HISS predicts that ordered Na₀.₅Li₁.₅BF₅ (C2/m, monoclinic) (biaxially strained by +0.5% in the (001) plane) (remark: without LO-TO splitting) has a top optical phonon of 1132 cm-1.

r2SCAN meta-GGA predicts that BaCoF6 (R-3m) (remark: without LO-TO splitting) has a top optical phonon of 569 cm-1.

EAM (force field) predicts that Ti₂CuCo (Imm2, orthorhombic) (remark: without LO-TO splitting) has a top optical phonon of 300 cm-1.

PET-OMAD-S (machine-learned potential) gives Al₂InP₂Sb (P3m1, trigonal) (remark: without LO-TO splitting) a top optical phonon of 408 cm-1.

HSE06 hybrid DFT gives Zr2Si2TeSe (P4mm) (-2% biaxial strain in the (110) plane) (remark: without LO-TO splitting) a top optical phonon of 355 cm-1.

HSE06 hybrid DFT gives GaHgPdBa (R3m, rhombohedral) (remark: without LO-TO splitting) a top optical phonon of 158 cm-1.

GGA-PBEsol predicts that Cu4Ni2Sn3Sb3 (R32) (+3% biaxial strain in the (11-20) plane, other dimensions held) (remark: without LO-TO splitting) has a top optical phonon of 209 cm-1.

r2SCAN meta-GGA predicts that In3P2As (Imm2) (remark: without LO-TO splitting) has a top optical phonon of 326 cm-1.

r2SCAN meta-GGA gives Ba₂N₂Cl (C2/c, monoclinic) (remark: without LO-TO splitting) a top optical phonon of 1296 cm-1.

PET-MAD-S 1.6 (machine-learned potential) gives V2O (P-3m1) (remark: without LO-TO splitting) a top optical phonon of 547 cm-1.

GGA-PBEsol gives Pb2Ge3C (Cm) (at 2 GPa) (remark: without LO-TO splitting) a top optical phonon of 617 cm-1.

r2SCAN meta-GGA gives PbSnS₂ (R3̄m, rhombohedral) (remark: without LO-TO splitting) a top optical phonon of 229 cm-1.

GGA-PBEsol predicts that PtCaSi (P4/nmm, tetragonal) (remark: without LO-TO splitting) has a top optical phonon of 310 cm-1.

HSE06 hybrid DFT gives GaAgRhCa₂ (Imm2, orthorhombic) (at the lattice parameters of Ca₂RhCuGa) (remark: without LO-TO splitting) a top optical phonon of 263 cm-1.

PET-OMAD-S (machine-learned potential) gives ZrBa₆Se₈ (Fm3̄m, cubic) (remark: without LO-TO splitting) a top optical phonon of 163 cm-1.

GGA-PBEsol gives Ga₄As₂BiP (I4̄, tetragonal) (+1.6% biaxial (110) strain at constant perpendicular cell length) (remark: without LO-TO splitting) a top optical phonon of 313 cm-1.

GGA-PBEsol gives ordered PbCdS₁.₅Te₀.₅ (R3m, rhombohedral) (remark: without LO-TO splitting) a top optical phonon of 277 cm-1.

MACE-MPA-0 (machine-learned potential) gives Cu₂Nb₃ (I4/mmm, tetragonal) (P = 4 GPa) (remark: without LO-TO splitting) a top optical phonon of 217 cm-1.

MACE-MPA-0 (machine-learned potential) gives In₂PBi (P3m1, trigonal) (remark: without LO-TO splitting) a top optical phonon of 303 cm-1.

r2SCAN meta-GGA gives SrV2O6 (C2/m) (at 2 GPa) (remark: without LO-TO splitting) a top optical phonon of 926 cm-1.

DFT-LDA predicts that Pb2P2Te5 (P-3m1) (remark: without LO-TO splitting) has a top optical phonon of 257 cm-1.

GAM gives TiMnCoGe (F-43m) (remark: without LO-TO splitting) a top optical phonon of 311 cm-1.

PET-OMat-S (machine-learned potential) gives WTi₂Zr (P4/mmm, tetragonal) (remark: without LO-TO splitting) a top optical phonon of 265 cm-1.

r2SCAN meta-GGA gives B2 GaRh (remark: without LO-TO splitting) a top optical phonon of 190 cm-1.